DFT results

Task: estimate the PBEsol result for hexagonal CaAs (10-10) (P-62m, hexagonal) (18.0 Å film).
Answer: WF 3.1 eV

Task: estimate the LDA result for orthorhombic Cs<sub>2</sub>PdS<sub>2</sub> (010) (Immm, orthorhombic) (14.7 Å film).
Answer: surface energy 0.6 J/m²

Q: What does r2SCAN give for Ta substituting for V in VAgGa (P4/nmm) (1 in 8)?
A: The ΔE<sub>sub</sub> is 0.5 eV.

Task: estimate the HSE06 result for trigonal MgTlO<sub>6</sub>I (11-20) (P312, trigonal) (7.8 Å film).
Answer: theoretical E<sub>gap</sub> 1.9 eV